Simulation summary

the aqueous cleavage of the Si-N bond of SiF3-N(SiH3)2 (a cluster model of silicon nitride) by acid hydrolysis with H3O⁺, 1 further explicit water, etchant at 1 mol/L, associative path by ωB97M-V/C-PCM//B3LYP-D4 (remark: this method missed its lab check; with so few waters the separated reactants lie too high, so the etchant seems too reactive) → ΔG of the product complex vs. separated reactants (25 °C) -19.3 kJ/mol